| Compound | System | Theory | Potential energy change at 75.41 fs [eV] | Potential energy change at 93.41 fs [eV] |
|---|---|---|---|---|
| AlN(0001) with 3/4 ML NH2 and 1/4 ML NH3 on the Al top layer | recoil ejection of NH2 from the surface, 5.31 eV of recoil energy imparted along the outward normal to the entire NH2 moiety, attached via 1 N–Al bond with its N lying 0.57 Å beneath the topmost atom, 1.00 nm² simulation cell, 0 K, single run | r2SCAN molecular dynamics | 4.28 | 4.45 |